Simulation summary

Task: estimate the r²SCAN on HSE06 geometries result for a W–Sr defect pair (W_Hf–Sr_Hf) in HfZrO₄ (Pc, #7) (polar orthorhombic phase, Hf and Zr in alternate (001) planes, charge -2, spin 1, about C1 symmetry, nucleus: O with 1 Zr at 1.97 Å, 1 W at 2.00 Å and 1 Sr at 2.26 Å, 2.0 Å from the atom with the most spin).
Answer: ¹⁷O C_Q -2.69 MHz and local spin population from Voronoi analysis 0.086 electrons

Q: What does r²SCAN on HSE06 geometries give for La on Hf's site next to Nb on Hf's site in monoclinic HfO2 (P21/c) (charge +2, spin 1, about C1 symmetry, nucleus: O with 3 Hf at 2.13 to 2.29 Å and 1 O at 2.36 Å, with the most spin)?
A: The ¹⁷O C_Q is -11.7 MHz and the local spin population from Voronoi analysis is 0.679 electrons.

Q: What does r²SCAN on HSE06 geometries give for a Cu–C defect pair (Cuᵢ–C_O) in corundum (Al₂O₃) (charge 0, spin 1/2, about C1 symmetry, nucleus: O with 4 Al at 1.85 to 2.10 Å and 1 Cu at 2.10 Å, 2.1 Å from the atom with the most spin)?
A: The ¹⁷O C_Q is 1.62 MHz and the local spin population from Voronoi analysis is 0.031 electrons.

Q: What does r²SCAN on HSE06 geometries give for a Ti–Al defect pair (Ti_Hf–Al_Si) in zircon-type HfSiO₄ (charge +1, spin 1, about C1 symmetry, nucleus: O with 1 Al at 1.76 Å, 1 Ti at 1.95 Å and 1 Hf at 2.81 Å, 2.89 Å from the atom with the most spin)?
A: The ¹⁷O C_Q is -9.14 MHz and the local spin population from Voronoi analysis is 0.603 electrons.

Task: estimate the r²SCAN on HSE06 geometries result for a N–N defect pair (N_O–N_O) in baddeleyite (ZrO₂) (charge +1, spin 1/2, on the O site with 3 Zr at a mean 2.09 Å and the O site with 3 Zr at a mean 2.09 Å, about C1 symmetry, nucleus: O with 4 Zr at 2.16 to 2.28 Å, 5.09 Å from the atom with the most spin).
Answer: ¹⁷O C_Q -0.88 MHz and local spin population from Voronoi analysis 0.008 electrons